According to HSE06 on r2SCAN geometries, an O vacancy holding one H (charge 0; as H on metal; the missing O was bonded to 1 In and 2 Ga; nearest metals Ga at 1.7 Å, In at 2.2 Å, Ga at 2.4 Å, Ga at 3.4 Å and Ga at 3.8 Å) in amorphous In-Ga-Zn oxide (In:Ga:Zn = 2:3:1) (remark: not checked against measurements; a learned potential made the glass; this form is never the stable one in HSE06) has an In, Ga and H hyperfine-induced ESR width (SD of the full spectrum about its centre) of 112.3 mT, an overall ESR hyperfine broadening from In, Ga and H nuclei (standard deviation σ, single dominant nucleus excluded) of 68.9 mT and a normalized participation ratio of the spin density (~170-atom cell) of 0.040.
According to LAK on r2SCAN geometries, an O vacancy holding one H (charge 0; as H on metal; the missing O was bonded to 2 Ga and 2 Zn; nearest metals Zn at 2.0 Å, Zn at 2.1 Å, Ga at 2.1 Å, Ga at 2.3 Å and Zn at 3.1 Å) in amorphous indium gallium zinc oxide with an atomic ratio of In:Ga:Zn = 1:3:6 (remark: not checked against measurements; a learned potential made the glass; this form is never the stable one in HSE06) has an In, Ga and H hyperfine-induced ESR width (SD of the full spectrum about its centre) of 56.0 mT, an overall ESR hyperfine broadening from In, Ga and H nuclei (standard deviation σ, single dominant nucleus excluded) of 10.3 mT and a normalized participation ratio of the spin density (~150-atom cell) of 0.050.
At the DFT-r2SCAN level, an O vacancy holding one H (charge 0; with one electron trapped on metals) in amorphous gallium zinc oxide with an atomic Ga:Zn ratio of 1:5 (remark: not checked against measurements; a learned potential made the glass; such forms are almost never the stable ones; most sites may ionize in a larger cell; some sites aren't minima in HSE06) shows a mean overall electron spin resonance rms line width due to In, Ga and H hyperfine structure across 25 sites of 39.8 mT, a SD of the complete ESR hyperfine pattern from In, Ga and H (minimum of 25 sites) of 0.7 mT, a standard deviation σ of the entire electron paramagnetic resonance spectrum due to indium, gallium and hydrogen hyperfine splittings, largest of 25 sites of 134.6 mT and a 1σ spread among 25 sites in the standard deviation of the whole electron spin resonance pattern due to indium, gallium and hydrogen hyperfine splittings of 42.1 mT.
At the LAK on r2SCAN geometries level, an O vacancy holding one H (charge 0; as H on metal; the missing O was bonded to 3 Ga; nearest metals Ga at 1.6 Å, Ga at 2.2 Å, Ga at 2.6 Å, Ga at 2.8 Å and Ga at 3.1 Å) in amorphous indium gallium oxide with an atomic In:Ga ratio of 1:2 (remark: not checked against measurements; a learned potential made the glass; this form is never the stable one in HSE06) shows an In, Ga and H hyperfine-induced ESR width (SD of the full spectrum about its centre) of 185.3 mT, an overall ESR hyperfine broadening from In, Ga and H nuclei (standard deviation σ, single dominant nucleus excluded) of 57.4 mT and a normalized participation ratio of the spin density (~180-atom cell) of 0.044.
At the HSE06 on r2SCAN geometries level, an O vacancy holding one H (charge 0; with one electron trapped on metals) in a-InGaZnO<sub>4</sub> (remark: not checked against measurements; a learned potential made the glass; such forms are almost never the stable ones; most sites may ionize in a larger cell; some sites aren't minima in HSE06; some sites ionize in HSE06; some sites have a separate and much higher structure than the next lower charge's) shows a mean overall electron spin resonance rms line width due to In, Ga and H hyperfine structure across 34 sites of 339.9 mT, a SD of the complete ESR hyperfine pattern from In, Ga and H (minimum of 34 sites) of 10.2 mT, a standard deviation σ of the entire electron paramagnetic resonance spectrum due to indium, gallium and hydrogen hyperfine splittings, largest of 34 sites of 818.8 mT and a 1σ spread among 34 sites in the standard deviation of the whole electron spin resonance pattern due to indium, gallium and hydrogen hyperfine splittings of 252.9 mT.
At the LAK on r2SCAN geometries level, an O vacancy with one H 3.7 Å away (charge 0; as H on metal; the missing O was bonded to 3 Ga; the metals nearest to the vacant site are Ga at 1.5 Å, Zn at 2.1 Å, Ga at 2.6 Å, Ga at 3.1 Å and In at 4.0 Å) in amorphous indium gallium zinc oxide with an atomic ratio of In:Ga:Zn = 1:4:1 (remark: not checked against measurements; a learned potential made the glass; this form is never the stable one in HSE06) shows an In, Ga and H hyperfine-induced ESR width (SD of the full spectrum about its centre) of 49.9 mT, an overall ESR hyperfine broadening from In, Ga and H nuclei (standard deviation σ, single dominant nucleus excluded) of 5.7 mT and a normalized participation ratio of the spin density (~170-atom cell) of 0.039.
According to DFT-r2SCAN, an O vacancy with one H 4.2 Å away (charge 0; as H on metal; the missing O was bonded to 1 In and 2 Ga; the metals nearest to the vacant site are In at 1.9 Å, Zn at 2.0 Å, In at 2.4 Å, In at 2.5 Å and Ga at 3.4 Å) in amorphous indium gallium zinc oxide with an atomic ratio of In:Ga:Zn = 4:1:1 (remark: not checked against measurements; a learned potential made the glass; the structure isn't a minimum in HSE06; this form is never the stable one in HSE06) has an In, Ga and H hyperfine-induced ESR width (SD of the full spectrum about its centre) of 355.0 mT, an overall ESR hyperfine broadening from In, Ga and H nuclei (standard deviation σ, single dominant nucleus excluded) of 6.1 mT and a normalized participation ratio of the spin density (~170-atom cell) of 0.044.
At the HSE06 on r2SCAN geometries level, an O vacancy with one H 2.1 Å away (charge 0; as H on metal; the missing O was bonded to 4 Zn; the metals nearest to the vacant site are Zn at 1.9 Å, Zn at 2.0 Å, Zn at 2.1 Å, Zn at 2.4 Å and Zn at 2.7 Å) in amorphous indium zinc oxide with an atomic In:Zn ratio of 1:5 (remark: not checked against measurements; a learned potential made the glass; it may ionize in a larger cell; this form is never the stable one in HSE06) shows an In, Ga and H hyperfine-induced ESR width (SD of the full spectrum about its centre) of 14.9 mT, an overall ESR hyperfine broadening from In, Ga and H nuclei (standard deviation σ, single dominant nucleus excluded) of 5.9 mT and a normalized participation ratio of the spin density (~150-atom cell) of 0.073.
According to LAK on r2SCAN geometries, an O vacancy holding one H (charge 0; with one electron trapped on metals) in amorphous In-Ga-Zn oxide (In:Ga:Zn = 1:1:2) (remark: not checked against measurements; a learned potential made the glass; such forms are almost never the stable ones; some sites may ionize in a larger cell; some sites have a separate and much higher structure than the next lower charge's) has a mean overall electron spin resonance rms line width due to In, Ga and H hyperfine structure across 22 sites of 286.4 mT, a SD of the complete ESR hyperfine pattern from In, Ga and H (minimum of 22 sites) of 16.0 mT, a standard deviation σ of the entire electron paramagnetic resonance spectrum due to indium, gallium and hydrogen hyperfine splittings, largest of 22 sites of 640.2 mT and a 1σ spread among 22 sites in the standard deviation of the whole electron spin resonance pattern due to indium, gallium and hydrogen hyperfine splittings of 216.8 mT.
According to HSE06 on r2SCAN geometries, an O vacancy with one H 2.8 Å away (charge 0; as H on metal; the missing O was bonded to 1 In and 2 Ga; the metals nearest to the vacant site are Ga at 2.1 Å, In at 2.2 Å, Ga at 2.6 Å, In at 2.8 Å and Ga at 3.2 Å) in amorphous indium gallium oxide with an atomic In:Ga ratio of 1:5 (remark: not checked against measurements; a learned potential made the glass; this form is never the stable one in HSE06) has an In, Ga and H hyperfine-induced ESR width (SD of the full spectrum about its centre) of 493.0 mT, an overall ESR hyperfine broadening from In, Ga and H nuclei (standard deviation σ, single dominant nucleus excluded) of 64.5 mT and a normalized participation ratio of the spin density (~180-atom cell) of 0.031.
According to DFT-r2SCAN, an O vacancy with one H 2.6 Å away (charge 0; as H on metal; the missing O was bonded to 2 In and 1 Ga; the metals nearest to the vacant site are Ga at 1.9 Å, In at 2.3 Å, In at 2.3 Å, Ga at 3.0 Å and In at 3.4 Å) in amorphous indium gallium oxide with an atomic In:Ga ratio of 3:1 (remark: not checked against measurements; a learned potential made the glass; this form is never the stable one in HSE06) has an In, Ga and H hyperfine-induced ESR width (SD of the full spectrum about its centre) of 90.8 mT, an overall ESR hyperfine broadening from In, Ga and H nuclei (standard deviation σ, single dominant nucleus excluded) of 27.5 mT and a normalized participation ratio of the spin density (~180-atom cell) of 0.032.
At the HSE06 on r2SCAN geometries level, an O vacancy with one H 2.1 Å away (charge 0; as H on metal; the missing O was bonded to 2 Ga; the metals nearest to the vacant site are Ga at 1.2 Å, Ga at 2.2 Å, Ga at 3.2 Å, Ga at 3.5 Å and Ga at 3.5 Å) in a-Ga<sub>2</sub>O<sub>3</sub> (remark: not checked against measurements; a learned potential made the glass; this form is never the stable one in HSE06) shows an In, Ga and H hyperfine-induced ESR width (SD of the full spectrum about its centre) of 61.5 mT, an overall ESR hyperfine broadening from In, Ga and H nuclei (standard deviation σ, single dominant nucleus excluded) of 9.9 mT and a normalized participation ratio of the spin density (~180-atom cell) of 0.023.